DFT results

Compound; Symmetry; Case; Theory; Remark; Substitutional energy [eV]
HfPSbTi; P6_3mc, no. 186; C_P center, site fraction 1/8; r²SCAN+D3(BJ)-ATM+SOC; doubtful: it includes the strain energy of another functional's geometry; 1.59
CdLi2P2Zn; R3m, no. 160; Al_Zn center, +2% (0001) biaxial strain ({111} of the parent cubic lattice), 1 out of 4 replaced; PET-OMAD-S (machine-learned potential); -; 0.03
InGa2AlO6; R3; Ti substituting for In, 1 in 4; PBE; doubtful: it includes the strain energy of another functional's geometry; -2.64
Al3AuLa; I4mm, no. 107; Si_Al center (4-fold site), site fraction 1/15; revPBE; doubtful: it includes the strain energy of another functional's geometry; 0.34
C15 HfZn2; Fd-3m; Mo substituting for Hf, 1 in 8; PBEsol; -; 0.38
IrO5W; Amm2, no. 38; Ta_W center, site fraction 1/4; PBE; -; -2.42
B4FeNi3; Pm, no. 6; Co_Fe center, site fraction 1/4; r²SCAN; doubtful: it includes the strain energy of another functional's geometry; -0.01
MoS2Te2W; P-6m2, no. 187; Bi_Te center, site fraction 1/8; PBE; doubtful: it includes the strain energy of another functional's geometry; 1.08
Ge7Si3; Cm, no. 8; B_Si center (site 3 of 3), site fraction 1/9; PBEsol; doubtful; 0.77
GeSi7; R3m, no. 160; Ga_Ge center, +1% (0001) biaxial strain ({111} of the parent cubic lattice), 1 out of 4 replaced; PBEsol; doubtful: it includes the strain energy of another functional's geometry; 0.56
AuGaZn; P31m, no. 157; In_Au center (next to 6 Ga and 3 Zn), site fraction 1/9; PET-OMat-S (machine-learned potential); -; 1.08
BiSbSeTe2; Cm, no. 8; As_Se center (3-fold site), site fraction 1/6; r²SCAN+D3(BJ); doubtful; 1.02
InN4Sc3; P4/mmm, no. 123; C_N center (next to 6 Sc), site fraction 1/16; MACE-MPA-0 (machine-learned potential); -; 3.36
AlAs4GaIn2; Pmm2, no. 25; Cd_Ga center, site fraction 1/4; PET-MAD-S 1.6 (machine-learned potential); -; 0.71
GeSi; P3m1, no. 156; As_Ge center (site 3 of 6), site fraction 1/18; PBEsol; doubtful: it includes the strain energy of another functional's geometry; 0.51
GaAl4P5; Cm; As substituting for P (site 3 of 5), 1 in 15; SevenNet-0+D3(BJ) (machine-learned potential); -; 0.29
δ-hafnium mononitride; -; Sc_Hf center, site fraction 1/27; PBE; -; -0.89
AsBiCaMn; I-4m2, no. 119; Fe_Mn center, +3% biaxial strain in the (001) plane (indexed on the ordered cell), 1 in 10; PBE; -; 0.67
CsLi2Cl3; Cmcm; Zn substituting for Li, 1 in 8; revPBE; doubtful: it includes the strain energy of another functional's geometry; 3.58
MgSiTe3; R3m, no. 160; Bi_Si center, site fraction 1/7; LDA; doubtful: it includes the strain energy of another functional's geometry; -0.04
MoNb2Se8W; Pmm2, no. 25; Br_Se center (site 2 of 4), site fraction 1/16; r²SCAN+rVV10; -; -0.81
HfTi3O8; Cm; Nb substituting for Ti (site 1 of 3), 1 in 9; vdW-DF; doubtful: it includes the strain energy of another functional's geometry; 1.44
InGa4N5; I-4; P substituting for N (next to 4 Ga), 1 in 15; r²SCAN; -; 1.53
Al3GaAs4; P-43m; Be substituting for Ga, 1 in 4; PBEsol; -; 0.86